DFT results

Within PBE0-D3(BJ)//ωB97X-D3(BJ), the gas-phase dissociative ionization e⁻ + OsMe → Os⁺ + CH3 + 2 e⁻ (remark: not checked against measurements) is found to have a thermodynamic threshold (T = 0 K) of 10.80 eV.

Ru(10-15) with adsorbed CH3C(CH2)CH3 was studied in detailed balance with unit sticking on rev-vdW-DF2 (remark: this method missed its lab check on binding energies), where its log10 of the thermal desorption rate constant k_des in s⁻¹ at 200 °C equals -1.9, its log10 of the thermal desorption rate constant k_des in s⁻¹ at 300 °C equals 1.3 and its log10 of the thermal desorption rate constant k_des in s⁻¹ at 400 °C equals 3.6.

CaNi2Ge2 in I4/mmm was studied in RPBE (remark: not checked against measurements), where its product of bulk resistivity and electron mean free path for current along a, with constant mean free path equals 9.43 ×10⁻¹⁶ Ω m², its ρλ along the c axis at constant λ equals 11.7 ×10⁻¹⁶ Ω m² and its direction-averaged ρ₀λ product (constant mean free path approximation) equals 10.1 ×10⁻¹⁶ Ω m².

substitutional P on the S site in a freestanding puckered GeS monolayer was studied in r2SCAN+rVV10 + SOC (remark: such values missed their lab check), where its trap level Et − Ev (+/0) equals -0.14 eV, its trap depth Ec − Et (+/0) equals 2.10 eV, its (+1/0) charge transition level relative to the vacuum level equals -5.48 eV, its trap level Et − Ev (0/-) equals 0.83 eV, its trap depth Ec − Et (0/-) equals 1.13 eV and its (0/-1) charge transition level relative to the vacuum level equals -4.51 eV.

An O atom (neighbours Zn at 1.97 Å (which has 4 O), Zn at 2.01 Å (3 O), Zn at 2.03 Å (4 O), In at 2.17 Å (6 O); 3.1 Å from the defect) at an O vacancy (charge 0; the missing O was bonded to 1 Ga and 2 Zn; nearest metals Ga at 1.5 Å, Zn at 1.6 Å, Zn at 2.0 Å, Zn at 3.5 Å and Zn at 3.6 Å) in amorphous In-Ga-Zn oxide (In:Ga:Zn = 1:1:2) was studied in r2SCAN with a full core hole (remark: such values missed their lab check; a learned potential made the glass), where its oxygen K-edge absorption threshold shift ΔE relative to the same atom in the absence of the defect equals -0.39 eV and its centre-of-gravity shift of the O K-edge absorption spectrum with respect to the same atom in the defect-free cell equals 0.05 eV.

The etch step (*O)3SiH + HF(g) + NH3(g) → (*O)2SiHF + *OH + NH3(g) (HF breaking the Si-O back bond, with NH3 as the proton's relay) on α-cristobalite SiO2(101) with 4.9 Si-H per nm² (1.63 nm² cell) was studied in r2SCAN+rVV10 (remark: this method missed its lab check on barriers; a better way to the gas may need less; a higher saddle may lie on the way; the saddle covers only a later part of the step), where its overall reaction barrier, taken as the greatest climb from any state to a later one on the energy profile including desorption equals 1.00 eV.

Within r2SCAN ΔSCF, a Zn atom (neighbours O at 1.85, 1.94, 1.99 and 2.28 Å; nearest metal Zn at 2.78 Å; 2.86 Å from the defect) at an O vacancy (charge +2; the missing O was bonded to 1 In, 1 Ga and 2 Zn; nearest metals Zn at 2.6 Å, Zn at 2.9 Å, Ga at 3.1 Å, In at 3.1 Å and In at 3.4 Å) in amorphous 3:1:2 indium-gallium-zinc oxide (remark: not checked against measurements; a learned potential made the glass; includes a lasting rearrangement of the glass; without the cell's charged background, about 0.2 eV higher per unit of positive charge) is found to have a Zn 2p BE shift vs. mean Zn BE of the defect-free film of 0.48 eV.

A Ga atom (bonded to 4 O; 3.02 Å from the defect) at an O vacancy (charge +2; the missing O was bonded to 2 Ga and 1 Zn; nearest metals Zn at 2.6 Å, Ga at 2.9 Å, Ga at 3.0 Å, Ga at 3.1 Å and Ga at 3.2 Å) in amorphous Ga-Zn oxide (Ga:Zn = 2:1) was studied in DFT (r2SCAN) (remark: not checked against measurements; a learned potential made the glass; without the cell's charged background, about 0.2 eV higher per unit of positive charge; with the core hole its sign may differ), where its Ga 1s BE shift (initial state only) vs. mean Ga BE of the defect-free film equals 0.27 eV and its change in the atom's initial-state Ga 1s binding energy on introducing the defect equals 0.21 eV.